r2SCAN+rVV10 predicts that a C atom (bonded to N and 3 C; one of 2 alike) of intact adsorbed W(NtBu)2(NMe2)2 on amorphous Al2O3 with 7.2 OH per nm² (coverage 0.45 per nm²) (remark: one small patch, and a learned potential made the glass; the surface is metastable, as it has a lower form; at best metastable, as a reacted form is lower) has an interatomic distance between bonded C and N atoms of 1.45 angstrom, a shortest C–C bond of 1.53 angstrom, a d_max(C–C) of 1.54 angstrom and a height relative to the topmost heavy atom of the surface before adsorption of 3.1 angstrom.